DFT results

formula & case & method & remark & result \\
\hline
atomic Si adsorbed on Pt(111) & - & optB88-vdW//rev-vdW-DF2 & the same calculation in rev-vdW-DF2 missed its lab check & formation energy (against SiH4(g) and H2(g)) -1.75 eV \\
H adatom on Si-terminated tetragonal WSi2(112) at an initial O coverage of 7.2 nm⁻² & surface cell area 1.24 nm² & RPBE//rev-vdW-DF2 & the same calculation in rev-vdW-DF2 missed its lab check on clean surfaces; the surface itself rearranges; the layer rearranges into a lower form than its reference; the search may have missed a lower arrangement of the layer; may include a further rebuilding of the surface & formation energy (against H2(g)) -0.36 eV; change in adsorption energy from the clean surface (positive if weaker) 0.16 eV \\
CH2CHCHC adsorbed on the Ir(100) surface & - & RPBE//rev-vdW-DF2 & the same calculation in rev-vdW-DF2 missed its lab check & formation energy (against CH4(g) and H2(g)) 4.44 eV \\
Al(CH3)2 adsorbed on Al/Rh-terminated RhAl(110) precovered with 5.9 Cl per nm² & 1.01 nm² cell & RPBE//rev-vdW-DF2 & the same calculation in rev-vdW-DF2 missed its lab check on clean surfaces & formation energy (against Al(s), CH4(g) and H2(g)) 0.90 eV; change in adsorption energy from the clean surface (positive if weaker) 0.28 eV \\
SiHF2 adsorbate on the Si/Ti-terminated Ti5Si3(0001) facet & - & r2SCAN+rVV10//rev-vdW-DF2 & the same calculation in rev-vdW-DF2 missed its lab check; run without spin, with rev-vdW-DF2's change with spin added; the program warned about an electronic state & formation energy (against HF(g), SiH4(g) and H2(g)) -4.58 eV \\
near-interfacial H_i defect in an a-HfO2/a-Al2O3 stack & depth of 1.9 Å in amorphous Al2O3 from interface 1, 1 O neighbor(s) in charge state +1, 2 Al neighbor(s) in charge state -1, EF = E_VBM of a-HfO2, referenced to molecular H2 & HISS & one site in one model; not converged with the cell's size; not checked against measurements & formation energy (charge -1) 4.89 eV \\
H_i in the interfacial region of Si3N4 on Si(111) & 3.1 Å into amorphous Si3N4 from interface 2, bonded to 2 Si at charge +1 and to 1 Si at charge -1, EF at the Si VBM, H2 molecule reference & r2SCAN meta-GGA & one site in one model; its depth differs with its charge; not checked against measurements & formation energy (charge -1) -0.08 eV \\
Cl interstitial in amorphous In-Ga-O (In:Ga = 3:1) & where at charge -1 it settles as chloride, Cl forming 2.56 Å and 2.60 Å bonds to In, Fermi level at the bottom of the conduction band, ½Cl2 as the reference state & r2SCAN meta-GGA & a learned potential made the glass; not checked against measurements; one site in one model & formation energy (charge -1) -0.22 eV \\
V_In near the interface of coherently strained In0.5Ga0.5As on InP(001) & 2.2 Å into the In0.5Ga0.5As from interface 1, at a site bonded to 4 As, Fermi level at the VBM of In0.5Ga0.5As, against tetragonal In & HISS & one site in one model; the defect moves or rebonds away from this site; a hybrid's energy for a metal is a doubtful reference; not checked against measurements & formation energy (charge +3) 2.93 eV; formation energy (charge +2) 3.29 eV; formation energy (charge +1) 3.07 eV \\
SiH3SiH2 adsorbed on the Ni/Si-terminated (111) surface of NiSi precovered with 0.6 iPr-dad per nm² & 1.54 nm² cell, iPr-dad: 1,4-diisopropyl-1,4-diazabutadiene & rev-vdW-DF2 & this method missed its lab check on clean surfaces & formation energy (against SiH4(g) and H2(g)) -1.05 eV \\
C2H5/Ru(0001) precovered with dmbd at a density of 1.3 nm⁻² & 1.59 nm² cell, dmbd: 2,3-dimethylbutadiene & optB88-vdW//rev-vdW-DF2 & the same calculation in rev-vdW-DF2 missed its lab check on clean surfaces & formation energy (against CH4(g) and H2(g)) 0.96 eV \\
H at an interstitial site near the interface between (11-20)-oriented 4H-SiC and its SiO2 overlayer & 2.2 Å into amorphous SiO2 from interface 1, bonded to 1 O at charge +1 and to 1 O at charge -1, EF at the VBM of 4H-SiC, relative to H2 molecules & HISS & one site in one model; the H stays a proton, with its electrons on the stack's own atoms; its depth differs with its charge; not checked against measurements & formation energy (charge -1) 2.03 eV \\
an O vacancy near the interface of Al2O3 on In0.5Ga0.5As(110) & 2.5 Å into the amorphous Al2O3 from interface 2, the lower (110) face of In0.5Ga0.5As against Al2O3, at a site bonded to 3 Al, Fermi level at the VBM of In0.5Ga0.5As, against O2 molecules & r2SCAN meta-GGA & one site in one model; not converged with the cell's size; not checked against measurements & formation energy (charge +1) 6.35 eV; formation energy (charge 0) 5.59 eV \\
HCO adsorbed on the (111) face of rhodium already covered with 1.3 cyclopentadienyl ligands per square nanometer & surface cell area 1.57 nm² & rev-vdW-DF2 & this method missed its lab check on clean surfaces & formation energy (against CH4(g), H2O(g) and H2(g)) 1.13 eV \\
CH3NC(CH2)N adsorbed on θ-CuAl2(101) (Al/Cu-terminated) & - & rev-vdW-DF2 & this method missed its lab check & formation energy (against CH4(g), NH3(g) and H2(g)) 2.64 eV \\
O at an interstitial site near the interface between (0001)-oriented 4H-SiC and its Al2O3 overlayer & 0.4 Å into the amorphous Al2O3 from interface 2, the C face, (000-1), of 4H-SiC against Al2O3, bonded to 3 Si at charge +2, bonded to 2 Al + 1 C at charge -2, Fermi level at the VBM of 4H-SiC, against O2 molecules & r2SCAN meta-GGA & one site in one model; includes a wider rearrangement of the stack; the defect moves or rebonds away from this site; not checked against measurements & formation energy (charge -2) -0.97 eV \\